Computed values

6R-CaSi₂ by r²SCAN (remark: not checked against measurements) -> fraction of the total Fermi surface area in closed hole pockets 39 %, open-sheet share of the Fermi surface area 61 %